Computed values

| Crystal | Symmetry | System | Method | Remark | Average DOS within approximately ±0.2 eV of the Fermi level [states/eV per atom] |
|---|---|---|---|---|---|
| LaLi3Al2 | P6/mmm | +0.5% uniaxial strain along [11-20] | sX-LDA | doubtful: the cells may differ in a second way, such as a distortion that only some of them made, so their differences needn't come from the stated change | 0.587 |